First-principles data

With r2SCAN on HSE06 geometries, we obtain for an indium atom occupying a gallium lattice site next to a fluorine atom occupying a nitrogen lattice site in hexagonal GaN (charge +1, spin 1/2, about Cs symmetry, nucleus: Ga with 4 N at 1.93 to 1.95 Å, 3.26 Å from the atom with the most spin, mean of 2 alike) (remark: this charge is never the stable one; the isotropic part lacks core polarization; in a test radical the isotropic part was over 25% off the all-electron value) a gallium-69 contact hyperfine constant of 35.8 MHz and a b(⁶⁹Ga) (axial hf term, A∥ = a + 2b) of 2.23 MHz.
With PBEsol on HSE06 geometries, we obtain for an arsenic atom occupying a gallium lattice site in monoclinic Ga2O3 (charge +1, spin 1/2, on the Ga site with 4 O at a mean 1.84 Å, about Cs symmetry, nucleus: Ga with 6 O at 1.91 to 2.10 Å, 3.52 Å from the atom with the most spin, mean of 2 alike) (remark: this charge is never the stable one; the isotropic part lacks core polarization) a gallium-69 contact hyperfine constant of 47.7 MHz and a b(⁶⁹Ga) (axial hf term, A∥ = a + 2b) of 2.40 MHz.